crystal; case; functional; remark; result
SiH3OC(CF3)(CHC(CF3)(O)) adsorbed on the Ir (111) facet; -; rev-vdW-DF2; some starts fell apart, so it may be short-lived; "zero-point energy change on adsorption 0.02 eV; net Bader charge on the adsorbate -0.04 e; work function change on adsorption (one adsorbate per 1.61 nm²) -0.02 eV; highest harmonic wavenumber of the adsorbate 3136 cm-1"
Al(N(CH3)2)2(Me-amd) adsorbed on Al/Co-terminated CoAl(110); Me-amd: N,N'-dimethylacetamidinate; rev-vdW-DF2; -; "zero-point energy change on adsorption 0.06 eV; net Bader charge on the adsorbate -0.33 e; work function change on adsorption (one adsorbate per 1.6 nm²) -1.09 eV; highest harmonic wavenumber of the adsorbate 3078 cm-1"
SiClI3(ads) on HfSi(210) (Si-term., b < c < a); -; rev-vdW-DF2; "an adsorbate has partly split; a pose with a barely broken bond is lower; some starts fell apart, so it may be short-lived"; "zero-point energy change on adsorption -0.03 eV; net Bader charge on the adsorbate -1.49 e; work function change on adsorption (one adsorbate per 1.07 nm²) 0.30 eV; highest harmonic wavenumber of the adsorbate 255 cm-1"
C6H6/γ-TiAl(110) (Al-terminated); -; rev-vdW-DF2; -; "zero-point energy change on adsorption 0.02 eV; net Bader charge on the adsorbate -0.04 e; work function change on adsorption (one adsorbate per 1.37 nm²) -0.26 eV; highest harmonic wavenumber of the adsorbate 3099 cm-1"
SiH3CH2CHCH2 on the silicon-terminated PtSi(011) surface, Miller index referred to axes b < a < c; -; rev-vdW-DF2; -; "zero-point energy change on adsorption 0.04 eV; net Bader charge on the adsorbate -1.12 e; work function change on adsorption (one adsorbate per 1.58 nm²) -0.38 eV; highest harmonic wavenumber of the adsorbate 2986 cm-1"
adsorbed Al(CH3)3 on Al/Rh-terminated RhAl(110); -; rev-vdW-DF2; -; "zero-point energy change on adsorption 0.04 eV; net Bader charge on the adsorbate 0.28 e; work function change on adsorption (one adsorbate per 1.01 nm²) -0.14 eV; highest harmonic wavenumber of the adsorbate 3001 cm-1"
BCl3(ads) on Co(0001); -; rev-vdW-DF2; -; "zero-point energy change on adsorption -0.02 eV; net Bader charge on the adsorbate -0.63 e; work function change on adsorption (one adsorbate per 0.85 nm²) -0.24 eV; highest harmonic wavenumber of the adsorbate 555 cm-1"
adsorbed H2O on the Ni-terminated (100) surface of δ-Ni2Si (axis convention b < a < c); -; rev-vdW-DF2; -; "zero-point energy change on adsorption 0.08 eV; net Bader charge on the adsorbate 0.06 e; work function change on adsorption (one adsorbate per 1.05 nm²) -0.64 eV; highest harmonic wavenumber of the adsorbate 3696 cm-1"
CH3C(CH3)O(ads) on Ru(0001); -; rev-vdW-DF2; -; "zero-point energy change on adsorption 0 eV; net Bader charge on the adsorbate -0.57 e; work function change on adsorption (one adsorbate per 1.02 nm²) -0.51 eV; highest harmonic wavenumber of the adsorbate 3017 cm-1"
Ti(N(CH3)2)4 adsorbed on Si-terminated C54-TiSi2(111); -; rev-vdW-DF2; -; "zero-point energy change on adsorption 0.16 eV; net Bader charge on the adsorbate -0.59 e; work function change on adsorption (one adsorbate per 1.82 nm²) -1.10 eV; highest harmonic wavenumber of the adsorbate 3033 cm-1"
SiI3OCH(CH2N(CH3)2)(CH3) adsorbed on Ni/Si-terminated NiSi(111); -; rev-vdW-DF2; -; "zero-point energy change on adsorption 0.05 eV; net Bader charge on the adsorbate -0.14 e; work function change on adsorption (one adsorbate per 1.54 nm²) -0.59 eV; highest harmonic wavenumber of the adsorbate 3055 cm-1"
Al(CH3CH(CH2)CH3)2(acac) adsorbed on Al-terminated RuAl(100); acac: acetylacetonate; rev-vdW-DF2; -; "zero-point energy change on adsorption -0.05 eV; net Bader charge on the adsorbate -1.90 e; work function change on adsorption (one adsorbate per 1.61 nm²) 0.07 eV; highest harmonic wavenumber of the adsorbate 3049 cm-1"
CH3CHNCH3(ads) on Cu(111); -; rev-vdW-DF2; -; "zero-point energy change on adsorption 0.03 eV; net Bader charge on the adsorbate 0.03 e; work function change on adsorption (one adsorbate per 0.9 nm²) -1.36 eV; highest harmonic wavenumber of the adsorbate 3018 cm-1"
EtCpH(ads) on Mo(110); EtCpH: 1-ethylcyclopentadiene; rev-vdW-DF2; -; "zero-point energy change on adsorption -0.07 eV; net Bader charge on the adsorbate -1.04 e; work function change on adsorption (one adsorbate per 1.12 nm²) -0.83 eV; highest harmonic wavenumber of the adsorbate 3039 cm-1"
Al(N(CH3)2)F2 on the Al-terminated Al3Ti(110) surface; -; rev-vdW-DF2; -; "zero-point energy change on adsorption 0.02 eV; net Bader charge on the adsorbate -1.06 e; work function change on adsorption (one adsorbate per 1.4 nm²) 0.00 eV; highest harmonic wavenumber of the adsorbate 3000 cm-1"
Al(N(CH3)2)3/NiAl(110) (Al/Ni-terminated); -; rev-vdW-DF2; -; "zero-point energy change on adsorption 0.04 eV; net Bader charge on the adsorbate -0.28 e; work function change on adsorption (one adsorbate per 1.64 nm²) -0.68 eV; highest harmonic wavenumber of the adsorbate 3008 cm-1"